Simulation summary

## monoclinic HfO2 [P2_1/c], Zr_Hf-Y_Hf associate, charge +1, spin 1, about C1 symmetry, nucleus: O with 2 Hf at 2.10 to 2.12 Å, 1 Y at 2.25 Å and 1 O at 2.27 Å, 2.65 Å from the atom with the most spin
r2SCAN on HSE06 geometries results
quadrupole coupling eQVzz/h of ¹⁷O: -8.24 MHz
net spin on the atom (in its Voronoi cell): 0.459 electrons

## alpha-Al2O3, Ge_Al-F_O associate, charge +1, spin 1/2, about C1 symmetry, nucleus: O with 3 Al at 1.86 to 1.96 Å and 1 Ge at 1.91 Å, 1.91 Å from the atom with the most spin
HSE06 results
remark: this charge is never the stable one; the sign means little, as η is near 1
quadrupole coupling eQVzz/h of ¹⁷O: -3.05 MHz
field-gradient asymmetry η: 0.90